CoRuIr2 in P4/mmm, no. 123 was studied in DFT (r2SCAN), where its rigidity modulus equals 192 GPa, its E-modulus equals 478 GPa, its ν equals 0.24, its D_calc equals 17 g/cm^3, its bulk modulus equals 310 GPa and its universal elastic anisotropy (A_U) equals 0.42.

BaMnCl6 in C2/c, no. 15 was studied in r2SCAN+U+rVV10, where its hole effective mass along a equals 3.8 m_e and its b-axis hole effective mass equals 5.0 m_e.

Within hybrid DFT (HSE06), Eu3B2S6 in C2/c is found to have a computed minimum vertical gap between the valence and conduction bands of 1.75 eV.

Mg2PuOsO8 in Cmmm, no. 65 was studied in DFT (r2SCAN), where its computed minimum vertical gap between the valence and conduction bands equals 0.35 eV.